According to r²SCAN, amorphous W77Cu23 (remark: a learned potential made the glass; some cells are partly ordered; not converged) has a Seebeck coefficient S at 300 K of 2.9 uV/K.
At the r2SCAN+rVV10 level, a-Se0.62As0.17Ge0.11Si0.1 (remark: a learned potential made the glass; this method failed its lab check; its conductivities tend to be low) shows an Allen-Feldman thermal conductivity at 600 K of 0.141 W m-1 K-1.
According to HSE06, Ni incorporated on the Si site in a-O-La-Si (18.2 at.% La and 18.2 at.% Si, balance O) (averaged over sites) (remark: this method missed its lab check; a learned potential made the glass; often inside a band) has a vertical trap level above the valence band edge for q = -2 → -3 of 6.11 eV and an E_CBM − ε_vert(-2→-3) of -0.29 eV.
According to r2SCAN+rVV10, a-Al0.76B0.18Si0.06O1.53 (remark: a learned potential made the glass) has a harmonic vibrational heat capacity per unit mass at 100 K of 0.227 kJ/(kg K), a harmonic vibrational heat capacity per unit mass at 150 K of 0.400 kJ/(kg K), a harmonic vibrational heat capacity per unit mass at 200 K of 0.556 kJ/(kg K), a harmonic vibrational heat capacity per unit mass at 250 K of 0.687 kJ/(kg K), a harmonic vibrational heat capacity per unit mass at 300 K of 0.793 kJ/(kg K) and a harmonic vibrational heat capacity per unit mass at 400 K of 0.945 kJ/(kg K).
At the r2SCAN+rVV10 level, a-Te0.42As0.31Ge0.27 (remark: a learned potential made the glass) shows a harmonic vibrational heat capacity per unit mass at 100 K of 0.191 kJ/(kg K), a harmonic vibrational heat capacity per unit mass at 150 K of 0.222 kJ/(kg K), a harmonic vibrational heat capacity per unit mass at 200 K of 0.237 kJ/(kg K), a harmonic vibrational heat capacity per unit mass at 250 K of 0.244 kJ/(kg K), a harmonic vibrational heat capacity per unit mass at 300 K of 0.248 kJ/(kg K) and a harmonic vibrational heat capacity per unit mass at 400 K of 0.253 kJ/(kg K).
At the r2SCAN+rVV10 level, amorphous silicon-hydrogen (81 at.% Si and 19 at.% H, 2.291 g/cc) (remark: a learned potential made the glass; this method failed its lab check; its conductivities tend to be low) shows an Allen-Feldman thermal conductivity at 600 K of 0.690 W m-1 K-1.
At the HSE06 level, Mo incorporated on the Si site in a-O-Hf-Si (16.7 at.% Hf and 16.7 at.% Si, balance O) (remark: this method missed its lab check; a learned potential made the glass) shows a trap level σ over sites (vertical transition +2 → +1, energies from Ev) of 0.34 eV, a trap level σ over sites (vertical transition +1 → +2, energies from Ev) of 0.18 eV, a trap level σ over sites (vertical transition +1 → 0, energies from Ev) of 0.21 eV, a trap level σ over sites (vertical transition 0 → +1, energies from Ev) of 0.39 eV, a trap level σ over sites (vertical transition 0 → -1, energies from Ev) of 0.15 eV and a trap level σ over sites (vertical transition -1 → 0, energies from Ev) of 0.48 eV.
According to r²SCAN, amorphous Cu74Ti26 (remark: a learned potential made the glass; some cells are partly ordered; this method failed its lab check) has a κe + κL at 100 K of 2.06 W m-1 K-1, a κe + κL at 150 K of 2.92 W m-1 K-1, a κe + κL at 200 K of 3.72 W m-1 K-1, a κe + κL at 250 K of 4.50 W m-1 K-1, a κe + κL at 400 K of 6.82 W m-1 K-1 and a κe + κL at 500 K of 8.37 W m-1 K-1.